r2SCAN run on TaV3Mo6 (space group P-1, no. 2) finished: calculated band gap including spin-orbit coupling = 0.00 eV
r2SCAN run on Y5Cu2Bi (space group I4/mcm, no. 140) finished: wavelength of the reflectance dip = 440 nm, reflectance at the dip minimum = 34 %